Simulation summary

* wurtzite cadmium(II) sulfide, bismuth incorporated on the sulfur sublattice (Bi_S): DD-RSH-CAM d_min(Bi–S), q = +3 2.75 Å, off-center displacement of Bi (charge state +3) 2.26 Å, d_min(Bi–Cd), q = +1 2.86 Å, off-center displacement of Bi (charge state +1) 0.09 Å, d_min(Bi–Cd), q = 0 2.79 Å, off-center displacement of Bi (charge state 0) 0.08 Å